## Nb, +1.8% shear strain between [110] and [001]
HSE06 hybrid DFT results
calculated band gap Eg: 0.00 eV
expt.: unstrained Nb (Im-3m): band gap = 0 eV (a metal, no gap)

## CuAlTe2 (Pmm2)
HSE06 hybrid DFT results
calculated band gap Eg: 1.65 eV
expt.: CuAlTe2 (chalcopyrite, I-42d): band gap = 2.06 eV (300 K)

## Se4 Sn3 Te2 Zn3 (P3m1)
DFT (PBEsol) results
calculated band gap Eg: 0.00 eV

## La1 Na1 O6 Ti2 (P4/mmm)
DFT (PBEsol) results
calculated band gap Eg: 1.93 eV

## C13H6F3I2N (P2_12_12_1), at 4 GPa
HSE06+D3 results
calculated band gap Eg: 2.70 eV

## ordered Si0.5Ge0.5O2 (Cmmm)
PBE0 results
calculated band gap Eg: 5.55 eV

## Cu2 Hg1 S2 Se2 Sn1 (P1)
r2SCAN meta-GGA results
calculated band gap Eg: 0.00 eV

## antiperovskite Ti3InN, -0.8% uniaxial strain along [001]
rSCAN results
calculated band gap Eg: 0.00 eV

## LaAlF6 (Fm-3m), +2% uniaxial strain along [110]
HSE06 hybrid DFT results
calculated band gap Eg: 9.22 eV

## BaVAs2O8 (C2/m), at 5 GPa
DFT (PBEsol) results
calculated band gap Eg: 0.00 eV

## Cu1 Ni3 Rh6 Ru6 (Fmm2)
r2SCAN meta-GGA results
calculated band gap Eg: 0.00 eV

## orthorhombic KAlO2, +1.6% biaxial strain in the (001) plane
r2SCAN meta-GGA results
calculated band gap Eg: 4.77 eV